First-principles data

surface obtained by adding 3.5 O atoms per nm² to bare W(110), recoil ejection of W from the surface, W launched straight out along the surface normal, 10×W-W + 1×W-O bonds, 1.15 Å under the highest atom, A = 0.85 nm², T = 0 K by RPBE on r2SCAN geometries (remark: the same calculation in r2SCAN missed its lab check on differences between elements' cohesive energies; the free atom's calculated spin isn't the real one's) -> rigid dissociation energy for loss of neutral W (no atoms relaxed) 9.77 eV
monoclinic HfO2, substitutional Ti impurity at the Hf site adjacent to a substitutional Lu impurity at the Hf site (TiHf–LuHf), charge +2, spin 3/2, about C1 symmetry, nucleus: Hf with 7 O at 2.03 to 2.29 Å, 2.29 Å from the atom with the most spin by DD-PBE0 on HSE06 geometries -> Voronoi atomic spin population ρ -0.021 electrons
amorphous ternary oxide containing indium and gallium in a mole ratio of 1 to 2, O atom (neighbours Ga at 1.87 Å (which has 4 O), Ga at 1.89 Å (4 O), Ga at 1.93 Å (4 O); 1.67 Å from the defect) at an O vacancy (charge +2; the missing O was bonded to 1 In and 2 Ga; nearest metals Ga at 2.0 Å, Ga at 2.1 Å, In at 2.2 Å, Ga at 3.3 Å and Ga at 3.5 Å), broadening = 1 eV, energy calibrated to expt. ZnO peak by r2SCAN with half a core hole (remark: such values missed their lab check; a learned potential made the glass) -> O K-edge XANES onset energy at σ = 0.25 Mb 533.34 eV, O K-edge XAS centroid (528–548 eV) 539.15 eV, energy of the sole O K-edge XANES peak 537.2 eV
amorphous ternary oxide containing indium and gallium in a mole ratio of 2 to 1, In atom (neighbours O at 2.13, 2.13, 2.15, 2.33 and 2.46 Å; nearest metal Ga at 2.93 Å; 1.96 Å from the defect) with the most spin in its sphere at an O vacancy (charge +1; the missing O was bonded to 2 In and 1 Ga; nearest metals In at 2.0 Å, Ga at 2.0 Å, In at 2.0 Å, In at 3.5 Å and In at 3.9 Å) by DFT-r2SCAN (remark: not checked against measurements; a learned potential made the glass; the structure isn't a minimum in HSE06; it may ionize in a larger cell; this method's Ga and In couplings were 30 to 70% too small in two measured radicals; the isotropic part lacks core polarization; this form is never the stable one in HSE06) -> A_iso(¹¹⁵In) 1939 MHz, ¹¹⁵In hyperfine coupling tensor principal component (smallest in magnitude) 1890 MHz, middle eigenvalue of the In-115 hyperfine matrix (ordered by magnitude) 1892 MHz, ¹¹⁵In hyperfine coupling tensor principal component (largest in magnitude) 2035 MHz
aqueous cleavage of the Ge-Ge bond of Ge(OH)2-Ge on an edge of a ten-atom cage cut from germanium and capped with H, as on a (100) face (a cluster model of germanium) by OH⁻, extra explicit waters: 3, etchant: 1 M, mechanism: associative by ωB97M-V/C-PCM//B3LYP-D4 (remark: this method missed its lab check; the change with temperature is unreliable; ωB97M-V's barriers for Ge and SiGe are far above those from measured etch rates) -> decadic logarithm of the Eyring–Polanyi rate per bond in s⁻¹ at 80 °C with etchant at 1 mol dm⁻³ 1.4
a Si dangling bond (backed by two O and one Si) near the interface of SiO2 on Si(111), 1.4 Å into the amorphous SiO2 from interface 1, total charge 0, reaction: Si-H → bare Si + H in a nearby bond by HISS + transition-state theory with a kT/h prefactor (remark: one path at one site in one model; the same calculation in HSE06 missed its lab check) -> log10 of the ZPE-corrected forward rate constant in s⁻¹ at 125 °C -33.7, log10 of the ZPE-corrected forward rate constant in s⁻¹ at 400 °C -14.4
4H-SiC in P63mc, Cl on C's site next to Sc on Si's site, 4H polytype, charge -1, spin 1/2, on the hexagonal site of C and the quasi-cubic site of Si, about C1 symmetry, nucleus: Si with 3 C at 1.83 to 1.84 Å, 1 Cl at 2.38 Å and 3 Si at 2.63 to 2.64 Å, with the most spin by DFT-HSE06 -> Voronoi atomic spin population ρ 0.308 electrons, site-projected net spin of s character (PAW sphere) 0.013 electrons, p-projected spin magnetization within the atom's PAW sphere 0.129 electrons, d contribution to the site's PAW-sphere spin magnetisation 0.015 electrons
In-Ga-Zn oxide (amorphous, 4:1:1 metal atomic ratio), In atom (neighbours O at 2.05, 2.09 and 2.14 Å; nearest metal Zn at 3.14 Å; 1.86 Å from the defect) with the most spin in its sphere at an O vacancy with one H 4.2 Å away (charge 0; as H on metal; the missing O was bonded to 1 In and 2 Ga; the metals nearest to the vacant site are In at 1.9 Å, Zn at 2.0 Å, In at 2.4 Å, In at 2.5 Å and Ga at 3.4 Å) by HSE06 on r2SCAN geometries (remark: not checked against measurements; a learned potential made the glass; the structure isn't a minimum in HSE06; this method's Ga and In couplings were 30 to 70% too small in two measured radicals; the isotropic part lacks core polarization; this form is never the stable one in HSE06) -> A_iso(¹¹⁵In) 3703 MHz, ¹¹⁵In hyperfine coupling tensor principal component (smallest in magnitude) 3598 MHz, middle eigenvalue of the In-115 hyperfine matrix (ordered by magnitude) 3606 MHz, ¹¹⁵In hyperfine coupling tensor principal component (largest in magnitude) 3906 MHz
aqueous cleavage of the Si-N bond of Si(OPO(OH)2)(OH)2-NHSiH3 (a cluster model of nitride in phosphoric acid) by H2F3⁻, extra explicit waters: 3, etchant: 1 M, mechanism: associative by LC-ωPBE-D3(BJ)/SMD//B3LYP-D4 (remark: this method missed its lab check; the change with temperature is unreliable; ωB97M-V's Si-N barriers are far below those from measured etch rates) -> decadic logarithm of the Eyring–Polanyi rate per bond in s⁻¹ at 80 °C with etchant at 1 mol dm⁻³ 9.5
zinc-blende GaAs, Ga-site vacancy adjacent to a substitutional Te impurity at the As site (VGa–TeAs), charge 0, spin 1, about C3v symmetry, nucleus: Ga with 4 As at 2.45 to 2.46 Å, 4.85 Å from the atom with the most spin, mean of 3 alike by PBEsol on HSE06 geometries (remark: the ground state is unsure; probably depends on the cell's size; the isotropic part lacks core polarization) -> gallium-69 contact hyperfine constant -5.01 MHz, axial hyperfine coupling constant b of ⁶⁹Ga (with A∥ = a + 2b) 0.24 MHz
hexagonal wurtzite CdSe (P6₃mc) containing 2.4×10²⁰ In per cm³ on Cd sites, 1.39% of them, regular array of uncharged dopant atoms, r2SCAN+rVV10-optimized cell of the undoped host, spin-orbit effects omitted by LAK on r2SCAN geometries (remark: not checked against measurements) -> height of the Fermi level above the conduction band bottom in the undoped crystal with the same free-electron density and a uniform neutralising background 0.740 eV
CH3CHI adsorbed on Ir(111) with an I precoverage of 4.8 nm⁻², lateral cell area: 1.03 nm² by RPBE//rev-vdW-DF2 (remark: the same calculation in rev-vdW-DF2 missed its lab check on clean surfaces; an adsorbed state may be short-lived) -> E_f [CH4(g)/HI(g)/H2(g) reference] 3.01 eV
m-ZrO2(-111) surface, modified from bare by replacing O with 2 F (0.8 nm⁻²), recoil ejection of F from the surface, single trajectory, F bonded to 2 Zr atoms of the slab and 0.18 Å lower than the highest atom, given 8.194 eV of kinetic energy along the outward normal, 1.33 nm² supercell, T = 0 K by r2SCAN molecular dynamics (remark: the fragment may still share charge with the slab where its flight was stopped) -> local moment μ_F (within atomic spheres, t = 6.01 fs) 0.00 Bohr magnetons, local moment μ_F (within atomic spheres, t = 12.57 fs) 0.00 Bohr magnetons, local moment μ_F (within atomic spheres, t = 18.66 fs) 0.00 Bohr magnetons, local moment μ_F (within atomic spheres, t = 26.87 fs) 0.00 Bohr magnetons, local moment μ_F (within atomic spheres, t = 36.12 fs) 0.00 Bohr magnetons, local moment μ_F (within atomic spheres, t = 44.61 fs) 0.00 Bohr magnetons
amorphous ternary oxide containing indium and zinc in a mole ratio of 1 to 1, O atom (bonded to 2 In and 2 Zn; 3.52 Å from the defect) at an O vacancy holding two H (charge 0; as two H on metals; the missing O was bonded to 3 In and 1 Zn; nearest metals Zn at 1.9 Å, In at 2.1 Å, In at 2.2 Å, In at 2.8 Å and In at 3.0 Å) by LAK on r2SCAN geometries (remark: such values missed their lab check; a learned potential made the glass) -> C_Q(¹⁷O) 2.50 MHz
amorphous ternary oxide containing indium and zinc in a mole ratio of 1 to 2, Zn atom (bonded to 4 O; to 5 O without the defect; 2.20 Å from the defect) at interstitial H (charge -1; as a hydroxyl; nearest metals Zn at 2.2 Å, Zn at 2.2 Å, Zn at 2.6 Å, In at 2.7 Å and In at 2.9 Å) by HSE06 on r2SCAN geometries (remark: such values missed their lab check; a learned potential made the glass; it may ionize in a larger cell; metals trap two of the electrons, and in HSE06 such forms are almost never as stable as charge +1; the sign means little, as η is near 1) -> ⁶⁷Zn quadrupole coupling constant (C_Q) 21.2 MHz
surface dissociation step RuCl2(CO)2* + * → RuCl(CO)2* + Cl* on Al/Ru-terminated RuAl(110) by harmonic transition-state theory on rev-vdW-DF2 (remark: this method missed its lab check on barriers) -> log10 of the forward rate coefficient in s⁻¹ at 200 °C 10.0, log10 of the forward rate coefficient in s⁻¹ at 300 °C 10.5, log10 of the forward rate coefficient in s⁻¹ at 400 °C 10.8, 300 °C reverse rate constant per site at unit coverages, log10(k/s⁻¹) 9.4